DFT results

Task: estimate the HSE06 at r2SCAN's lattice result for a carbon–yttrium defect pair (C_O–Y_Zr) in m-ZrO₂ (net charge 0, oxygen site of coordination number 3, defect symmetry C1).
Answer: bond length C-O (at the defect) 1.435 Å